Simulation summary

Task: estimate the r²SCAN result for a neutral Pd vacancy in Pd6AuSn12 (R-3) (38-atom cell).
Answer: mean radial displacement of the defect's first coordination shell (positive outward) -0.175 Å and maximum host-atom displacement 0.980 Å

Task: estimate the PET-OMat-S (machine-learned potential) result for MgPb4S2Se3 (R3m).
Answer: G_Hill 22.80 GPa, modulus of elasticity (Hill average) 59.04 GPa, single-crystal elastic constant C11 71.92 GPa, single-crystal elastic constant C12 32.49 GPa, single-crystal elastic constant C13 37.38 GPa and single-crystal elastic constant C33 73.46 GPa

Task: estimate the r²SCAN result for Hf2CoAu intermetallic (P21/m, no. 11).
Answer: closest atom–atom distance 2.575 Å

Q: What does PBEsol give for the (10-11) surface of W4Ni9 (R-3m) (3.9 Å film)?
A: The specific surface energy is 2.84 J m⁻².

Task: estimate the vdW-DF3-opt2 result for Sc-site Hf (Hf(Sc)) in scandium rhodium germanide (ScRhGe) (Pnma, no. 62) (1 out of 8).
Answer: density of states N(E) averaged over approximately EF ± 0.4 eV 0.515 states/eV per atom

Q: What does PET-OMat-S (machine-learned potential) give for Au substituting for Cu in ScCoCuSn (F-43m) (1 in 8)?
A: The substitutional energy is -0.02 eV.

Task: estimate the HSE06+D3(BJ) result for Te-site Bi (Bi(Te)) (next to 1 Ti and 2 Zr) in ordered Zr0.5Ti0.5Te2 (P2/m, no. 10) (1 out of 16).
Answer: density of states N(E) averaged over approximately EF ± 0.4 eV 0.264 states/eV per atom

Task: estimate the r²SCAN result for Sc5CNCl7 (P1, no. 1) (two dopants in close proximity).
Answer: density of states N(E) averaged over approximately EF ± 0.4 eV 0.228 states/eV per atom

Q: What does AM05 give for O-site P (P(O)) in ScOF (Pnma, no. 62) (1 out of 16) (remark: doubtful: it includes the strain energy of another functional's geometry)?
A: The substitutional energy is 8.89 eV.

Q: What does PBEsol give for neutral antisite P on the As sublattice (P(As)) in Al6NP4As (Pm, no. 6) (48-atom cell, μi = μi(pure element))?
A: The formation enthalpy is -0.46 eV.

Task: estimate the PET-MAD-S 1.6 (machine-learned potential) result for a (11-20) slab of strontium platinum antimonide (SrPtSb) (P-6m2, no. 187) (11.3 Å thin film).
Answer: specific surface energy 0.92 J m⁻²

Q: What does HSE06 give for Cs3RbPd2H4 (Amm2)?
A: The compression modulus is 13 GPa.